Simulation summary

* alpha-chromia, neutral chromium vacancy defect (Vac_Cr), 40-atom cell: r2SCAN net spin moment of the cell 0.000 μB, largest spin moment on one atom 2.328 μB
* SD-Li2NO2P, substitutional silicon on the phosphorus site (Si_P), 1 in 6: r2SCAN net spin moment of the cell 1 μB, largest spin moment on one atom 0.438 μB
* indium(I) chloride (Cmcm), neutral hydrogen at an interstitial site (H_i), 24-atom cell: PBE net spin moment of the cell 0.951 μB, largest spin moment on one atom 0.205 μB
* barium indate (Ima2), neutral indium vacancy defect (Vac_In) (6-fold site), 36-atom cell: PBEsol (remark: doubtful: the moment doesn't fit the electron count, so bands are partly filled on this k-mesh) net spin moment of the cell 2.667 μB, largest spin moment on one atom 0.329 μB
* Cd2S4SeZn3 (R3m), substitutional arsenic on the sulfur site (As_S) (site 1 of 4), 25% As: PBEsol (remark: doubtful) net spin moment of the cell 0.184 μB, largest spin moment on one atom 0.074 μB
* KRbSe3 (P1), substitutional arsenic on the selenium site (As_Se) (site 2 of 4), 1 in 18: LDA (remark: doubtful: the moment doesn't fit the electron count, so bands are partly filled on this k-mesh) net spin moment of the cell 0.836 μB, largest spin moment on one atom 0.098 μB
* Al2InN6Y3 (P31m), neutral nitrogen vacancy defect (Vac_N) (next to 1 In and 3 Y), 36-atom cell: mBJ net spin moment of the cell 1 μB, largest spin moment on one atom 0.093 μB
* HfZrTi2N4 (I-4m2), V substituting for Ti (site 2 of 2), 1 in 8: PBE (remark: doubtful) net spin moment of the cell 1.476 μB, largest spin moment on one atom 1.272 μB
* alpha-germanium nitride, neutral germanium vacancy defect (Vac_Ge) (site 2 of 2), 28-atom cell: LDA net spin moment of the cell 3.991 μB, largest spin moment on one atom 0.799 μB
* CsHg4K3Sb4 (P2/m), substitutional indium on the mercury site (In_Hg) (site 1 of 2), 12.5% In: PBEsol (remark: doubtful) net spin moment of the cell 0.334 μB, largest spin moment on one atom 0.034 μB
* BST50 (P4mm), substitutional vanadium on the titanium site (6-fold site), 1 in 6: AM05 (remark: doubtful: the moment doesn't fit the electron count, so bands are partly filled on this k-mesh) net spin moment of the cell 0.875 μB, largest spin moment on one atom 0.686 μB
* AsGa2In2P3 (Pmm2), neutral indium vacancy defect (Vac_In) (next to 2 As and 2 P), 32-atom cell: PBE (remark: doubtful) net spin moment of the cell 0.104 μB, largest spin moment on one atom 0.040 μB
* cubic tungsten trioxide, neutral tungsten vacancy defect (Vac_W), 32-atom cell: LDA net spin moment of the cell 5.999 μB, largest spin moment on one atom 0.695 μB
* PtS5SeSn2 (P3m1), substitutional chromium on the platinum site (Cr_Pt), 1 in 4: r2SCAN (remark: doubtful) net spin moment of the cell 2 μB
* ordered Si0.75Ge0.25C (P-43m), substitutional lithium on the germanium site (Li_Ge), 1 in 4: PBEsol (remark: doubtful: the moment doesn't fit the electron count, so bands are partly filled on this k-mesh) net spin moment of the cell 1.897 μB, largest spin moment on one atom 0.114 μB
* magnesium chromite (I4_1/amd), substitutional lithium on the magnesium site (Li_Mg), 1 in 4: PBEsol (remark: doubtful) net spin moment of the cell 0.000 μB, largest spin moment on one atom 2.624 μB
* SnSSe (P63mc), As substituting for Se, under +0.75% of biaxial strain in the (0001) plane (on the ordered crystal's own axes), 1 in 8: PBE+D3(BJ) (remark: doubtful: the moment doesn't fit the electron count, so bands are partly filled on this k-mesh) net spin moment of the cell 0.778 μB, largest spin moment on one atom 0.173 μB
* CoLi2O4Ti (C2/m), substitutional nickel on the lithium site (Ni_Li), 8.33% Ni: PBE net spin moment of the cell 19 μB, largest spin moment on one atom 2.433 μB
* S10Sn4Ti, substitutional chlorine on the sulfur site (Cl_S) (site 1 of 5) in a sheet, 5% Cl: r2SCAN (remark: doubtful) net spin moment of the cell 0.335 μB, largest spin moment on one atom 0.163 μB
* Al4SbPAs2 (Pm), neutral P vacancy, 32-atom cell: r2SCAN net spin moment of the cell 0.999 μB, largest spin moment on one atom 0.091 μB
* BrCsIK (Pmm2), neutral potassium vacancy defect (Vac_K), under +1% of biaxial strain in the (100) plane (on the ordered crystal's own axes), 32-atom cell: r2SCAN (remark: doubtful) net spin moment of the cell 0.994 μB
* C6Si5Sn (P3m1), neutral silicon vacancy defect (Vac_Si) (site 2 of 5), 36-atom cell: PBE (remark: doubtful: the moment doesn't fit the electron count, so bands are partly filled on this k-mesh) net spin moment of the cell 1.681 μB, largest spin moment on one atom 0.285 μB
* YScInN3 (P3m1), neutral Y vacancy, 24-atom cell: PBE (remark: doubtful) net spin moment of the cell 0.204 μB, largest spin moment on one atom 0.054 μB
* titanium orthosilicate (F-43m), substitutional antimony on the titanium site (Sb_Ti), 1 in 4: PBE net spin moment of the cell 1 μB, largest spin moment on one atom 0.497 μB